Calculated properties

| compound | space group | case | theory | remark | result |
|---|---|---|---|---|---|
| wurtzite AlN | P63mc | Hg on Al's site, charge +1, spin 1, about Cs symmetry | DD-PBE0 on HSE06 geometries | - | total spin population on the Al atoms 0.01 electrons; total spin population on the Hg atoms 0.17 electrons; total spin population on the N atoms 1.81 electrons |
| sapphire (alumina) | - | Zr–Zr defect pair (Zr_Al–Zr_Al), charge +1, spin 1/2, about D3 symmetry | HSE06 hybrid DFT | - | total spin population on the Al atoms 0.02 electrons; total spin population on the O atoms 0.28 electrons; total spin population on the Zr atoms 0.70 electrons |
| alpha-quartz silica | No. 154 | Al–Na defect pair (Al_Si–Na_i), -1 charge state, S = 1/2, symmetry close to C1 | DD-PBE0 on HSE06 geometries | this charge is never the stable one | total spin population on the Al atoms 0.00 electrons; total spin population on the Na atoms 0.00 electrons; total spin population on the O atoms 0.41 electrons; total spin population on the Si atoms 0.58 electrons |
| monoclinic hafnium oxide | - | Al–Sn defect pair (Al_Hf–Sn_Hf), 0 charge state, S = 1/2, symmetry close to C1 | HSE06 hybrid DFT | a lower, rearranged state exists | total spin population on the Al atoms -0.01 electrons; total spin population on the Hf atoms -0.01 electrons; total spin population on the O atoms 1.03 electrons; total spin population on the Sn atoms -0.01 electrons |
| magnesium oxide | No. 225 | Al–N defect pair (Al_Mg–N_O), +1 charge state, S = 1/2, near-C2v symmetry | PBEsol on HSE06 geometries | - | total spin population on the Al atoms 0.00 electrons; total spin population on the Mg atoms 0.05 electrons; total spin population on the N atoms 0.68 electrons; total spin population on the O atoms 0.28 electrons |
| HfZrO4 | Pc | Al on Zr's site next to interstitial H, polar orthorhombic phase, Hf and Zr in alternate (001) planes, charge +1, spin 1/2, about C1 symmetry | HSE06 hybrid DFT | a lower, rearranged state exists | total spin population on the Al atoms 0.00 electrons; total spin population on the H atoms 0.00 electrons; total spin population on the Hf atoms -0.01 electrons; total spin population on the O atoms 1.03 electrons; total spin population on the Zr atoms -0.03 electrons |